Computed values

Compound; Functional; Lowest optical phonon frequency at Γ (imaginary shown as negative) [1/cm]
delafossite AgInO2; PET-OMat-S (machine-learned potential); 79.15